RbMnGeBr5 (#15) by r2SCAN+U+rVV10 => dNN(Mn–Br) 2.50 angstrom, dNN(Ge–Br) 2.70 angstrom, dNN(Rb–Br) 3.35 angstrom
Mn2(SO3)(OH)2 (#62) by r2SCAN+U => dNN(H–O) 0.97 angstrom, dNN(S–O) 1.53 angstrom, dNN(Mn–O) 2.14 angstrom
MnFe2 (#71) by r²SCAN => closest Fe–Fe contact distance 2.45 angstrom, closest Mn–Mn contact distance 2.55 angstrom
TiNb5 (#12) by r²SCAN => closest Nb–Nb contact distance 2.77 angstrom, dNN(Ti–Nb) 2.88 angstrom